Simulation summary

Crystal  Case  Method  Remark  Result
isolated neutral S–V atom pair  lowest electronic state found, head-on collision, by centre-of-mass energy  scalar-relativistic Hartree-Fock  not checked against measurements  r_min(E = 1000 eV) 0.4613 Å; r_min(E = 3000 eV) 0.3021 Å
isolated neutral O–P atom pair  lowest electronic state found, head-on collision, by centre-of-mass energy  scalar-relativistic MP2  not checked against measurements  r_min(E = 1000 eV) 0.3243 Å; r_min(E = 3000 eV) 0.194 Å
isolated neutral In–Te atom pair  lowest electronic state found, head-on collision, by centre-of-mass energy  scalar-relativistic PBE0  not checked against measurements  r_min(E = 1000 eV) 0.732 Å; r_min(E = 3000 eV) 0.528 Å
an isolated pair of neutral K and Hg atoms  lowest electronic state found, head-on collision, by centre-of-mass energy  scalar-relativistic PBE0  not checked against measurements  r_min(E = 1 eV) 2.558 Å; r_min(E = 3 eV) 2.204 Å; r_min(E = 10 eV) 1.789 Å; r_min(E = 30 eV) 1.452 Å; r_min(E = 100 eV) 1.128 Å; r_min(E = 300 eV) 0.870 Å
an isolated pair of neutral Al and Ca atoms  lowest electronic state found, head-on collision, by centre-of-mass energy  scalar-relativistic MP2  not checked against measurements  r_min(E = 1 eV) 2.316 Å; r_min(E = 3 eV) 2.020 Å; r_min(E = 10 eV) 1.596 Å; r_min(E = 30 eV) 1.256 Å; r_min(E = 100 eV) 0.942 Å; r_min(E = 300 eV) 0.647 Å
isolated neutral S–W atom pair  lowest electronic state found, head-on collision, by centre-of-mass energy  scalar-relativistic r²SCAN  not checked against measurements; lacks spin-orbit coupling, which matters here  r_min(E = 1 eV) 1.645 Å; r_min(E = 3 eV) 1.595 Å; r_min(E = 10 eV) 1.477 Å; r_min(E = 30 eV) 1.301 Å; r_min(E = 100 eV) 1.048 Å; r_min(E = 300 eV) 0.815 Å
isolated neutral B–Bi atom pair  lowest electronic state found, head-on collision, by centre-of-mass energy  scalar-relativistic r²SCAN  not checked against measurements  r_min(E = 300 eV) 0.657 Å; r_min(E = 1000 eV) 0.4423 Å; r_min(E = 3000 eV) 0.2882 Å
isolated neutral Nb–Ba atom pair  lowest electronic state found, head-on collision, by centre-of-mass energy  scalar-relativistic PBE0  not checked against measurements  r_min(E = 1000 eV) 0.711 Å; r_min(E = 3000 eV) 0.510 Å
isolated neutral He–Sc atom pair  lowest electronic state found, head-on collision, by centre-of-mass energy  scalar-relativistic MP2  not checked against measurements  r_min(E = 1 eV) 1.786 Å; r_min(E = 3 eV) 1.426 Å; r_min(E = 10 eV) 1.121 Å; r_min(E = 30 eV) 0.838 Å; r_min(E = 100 eV) 0.553 Å; r_min(E = 300 eV) 0.3668 Å
isolated neutral Ag–I atom pair  lowest electronic state found, head-on collision, by centre-of-mass energy  scalar-relativistic Hartree-Fock  not checked against measurements  r_min(E = 1 eV) 2.076 Å; r_min(E = 3 eV) 1.964 Å; r_min(E = 10 eV) 1.757 Å; r_min(E = 30 eV) 1.514 Å; r_min(E = 100 eV) 1.237 Å; r_min(E = 300 eV) 0.993 Å
isolated neutral N–As atom pair  lowest electronic state found, head-on collision, by centre-of-mass energy  scalar-relativistic CCSD(T)  not checked against measurements  r_min(E = 1000 eV) 0.3884 Å; r_min(E = 3000 eV) 0.2432 Å
isolated neutral Ru–I atom pair  lowest electronic state found, head-on collision, by centre-of-mass energy  scalar-relativistic LDA  not checked against measurements  r_min(E = 1 eV) 1.885 Å; r_min(E = 3 eV) 1.822 Å; r_min(E = 10 eV) 1.679 Å; r_min(E = 30 eV) 1.481 Å; r_min(E = 100 eV) 1.221 Å; r_min(E = 300 eV) 0.968 Å
an isolated pair of neutral Ti and Te atoms  lowest electronic state found, head-on collision, by centre-of-mass energy  scalar-relativistic LDA  not checked against measurements  r_min(E = 1000 eV) 0.609 Å; r_min(E = 3000 eV) 0.4245 Å
isolated neutral Sc–Hf atom pair  lowest electronic state found, head-on collision, by centre-of-mass energy  scalar-relativistic ωB97M-V  not checked against measurements; lacks spin-orbit coupling, which matters here  r_min(E = 1 eV) 1.923 Å; r_min(E = 3 eV) 1.782 Å; r_min(E = 10 eV) 1.574 Å; r_min(E = 30 eV) 1.342 Å; r_min(E = 100 eV) 1.068 Å
isolated neutral As–Rb atom pair  lowest electronic state found, head-on collision, by centre-of-mass energy  scalar-relativistic ωB97M-V  not checked against measurements  r_min(E = 1000 eV) 0.616 Å; r_min(E = 3000 eV) 0.4306 Å
isolated neutral Cr–Zn atom pair  lowest electronic state found, head-on collision, by centre-of-mass energy  scalar-relativistic r²SCAN  not checked against measurements  r_min(E = 1 eV) 2.002 Å; r_min(E = 3 eV) 1.803 Å; r_min(E = 10 eV) 1.524 Å; r_min(E = 30 eV) 1.252 Å; r_min(E = 100 eV) 0.972 Å; r_min(E = 300 eV) 0.735 Å